First-principles data

Task: estimate the r²SCAN result for Ca6Au5 in Immm.
Answer: elastic constant C44 16.6 GPa, elastic constant C55 21.3 GPa and elastic constant C66 16.2 GPa

Q: What does r²SCAN give for AuSnP₂ (gold tin phosphide) in C2/m?
A: The elastic constant C11 is 253 GPa, the elastic constant C12 is 29.7 GPa, the elastic constant C13 is 44.0 GPa, the elastic constant C22 is 150 GPa, the elastic constant C23 is 44.6 GPa and the elastic constant C33 is 79.4 GPa.